Computed values

| Compound | Case | Theory | Remark | Result |
|---|---|---|---|---|
| initially bare Rh(100), after adsorbing 10.5 H per nm² | reaction 1/2 H2(g) → H(surface), 1.15 nm² cell | rev-vdW-DF2//r2SCAN+rVV10 | r2SCAN+rVV10 missed its lab check; r2SCAN+rVV10's magnetism here may be an artefact | mean reaction energy (from zero up to this coverage) -0.50 eV; mean reaction energy (from 7.0 per nm² up to this coverage) -0.48 eV |
| F adsorbed on clean Si(111)-2×2 (adatom and rest-atom structure), 11.7 atoms/nm² | reaction F(g) → F(surface), 1.53 nm² surface cell | HSE06//r2SCAN+rVV10 | r2SCAN+rVV10 missed its lab check on metals; a rebuilt layer, which a real surface needn't reach | mean reaction energy (from zero up to this coverage) -5.36 eV |
| clean InP(110) surface after uptake of 8.2 Br atoms/nm² | reaction Br(g) → Br(surface), 1.47 nm² surface cell | RPBE//r2SCAN+rVV10 | r2SCAN+rVV10 missed its lab check on metals; a rebuilt layer, which a real surface needn't reach | mean reaction energy (from zero up to this coverage) -2.15 eV |
| initially bare GaN(10-10), after replacing 1.0 N per nm² by 3 F each | reaction N(surface) + 3 HF(g) → 3 F(surface) + NH3(g), 0.99 nm² surface cell | rev-vdW-DF2//r2SCAN+rVV10 | not checked against measurements | mean reaction energy (from zero up to this coverage) -3.80 eV |
| (11-20) face of 4H-SiC, initially bare, after uptake of 0.9 O per square nanometre | reaction 1/2 O2(g) → O(surface), 1.07 nm² surface cell | HSE06//r2SCAN+rVV10 | r2SCAN+rVV10 missed its lab check on metals; a rebuilt layer, which a real surface needn't reach; this coverage is unstable against its neighbours, or a lower structure was missed | mean reaction energy (from zero up to this coverage) -2.60 eV |
| initially bare Ge(100), with buckled dimers (p(2×2)), after adsorbing 12.5 N per nm² | reaction 1/2 N2(g) → N(surface), 1.28 nm² cell | rev-vdW-DF2//r2SCAN+rVV10 | r2SCAN+rVV10 missed its lab check on metals; a rebuilt layer, which a real surface needn't reach | mean reaction energy (from 9.4 per nm² up to this coverage) -0.15 eV |
| fluorinated rutile GeO2(110), with 5.6 terminal F and 5.6 bridging F per nm², after adsorbing 0.9 HF per nm² | reaction HF(g) → HF(surface, split or whole), 1.07 nm² cell | r2SCAN+rVV10 | not checked against measurements; sensitive to the slab's thickness | mean reaction energy (from zero up to this coverage) -0.35 eV |
| silver (100) surface, bare before adsorption, with 0.8 × 10¹⁴ O atoms/cm² adsorbed | reaction 1/2 O2(g) → O(surface), 1.33 nm² surface cell | r2SCAN+rVV10 | this method missed its lab check | mean reaction energy (from zero up to this coverage) -1.01 eV |
| clean HfN(100) surface after uptake of 14.7 F atoms/nm² | reaction 1/2 F2(g) → F(surface), 0.81 nm² surface cell | RPBE//r2SCAN+rVV10 | not checked against measurements; a rebuilt layer, which a real surface needn't reach; r2SCAN+rVV10's magnetism here may be an artefact | mean reaction energy (from zero up to this coverage) -4.39 eV; mean reaction energy (from 9.8 per nm² up to this coverage) -3.80 eV |
| reconstructed α-cristobalite SiO2(101) with NH2, after replacing 4.9 NH2 per nm² by F | reaction NH2(surface) + 1/2 F2(g) → F(surface) + 1/2 N2(g) + H2(g), 1.63 nm² surface cell | rev-vdW-DF2//r2SCAN+rVV10 | not checked against measurements; a rebuilt layer, which a real surface needn't reach; the surface is metastable, as it has a lower form | mean reaction energy (from zero up to this coverage) -2.59 eV |
| ruthenium (10-10) surface, bare before adsorption, with 6.5 × 10¹⁴ I atoms/cm² adsorbed | reaction 1/2 I2(g) → I(surface), 0.92 nm² surface cell | r2SCAN+rVV10 | this method missed its lab check; its electronic state is in doubt; r2SCAN+rVV10's magnetism here may be an artefact | mean reaction energy (from zero up to this coverage) -2.51 eV; mean reaction energy (from 4.4 per nm² up to this coverage) -2.19 eV |
| CoSi2(111) with Si–Co–Si trilayer termination and 3.6 N atoms nm⁻² adsorbed on the initially clean surface | reaction 1/2 N2(g) → N(surface), 1.10 nm² surface cell | RPBE//r2SCAN+rVV10 | not checked against measurements; a rebuilt layer, which a real surface needn't reach; this coverage is unstable against its neighbours, or a lower structure was missed | mean reaction energy (from zero up to this coverage) 0.15 eV; mean reaction energy (from 0.9 per nm² up to this coverage) 0.07 eV |
| initially bare Au(100), after adsorbing 11.9 Cl per nm² | reaction 1/2 Cl2(g) → Cl(surface), 1.34 nm² cell | rev-vdW-DF2//r2SCAN+rVV10 | r2SCAN+rVV10 missed its lab check; a rebuilt layer, which a real surface needn't reach | mean reaction energy (from zero up to this coverage) -0.85 eV; mean reaction energy (from 8.9 per nm² up to this coverage) -0.50 eV |